| formula | symmetry | system | method | remark | defect formation energy [eV] |
|---|---|---|---|---|---|
| SrPd$_2$Al | P6$_3$/mmc | $\mathrm{v_{Al}}^{0}$, 32-atom supercell, elemental reference states | OFR2 | doubtful: it includes the strain energy of another functional's geometry | 2.60 |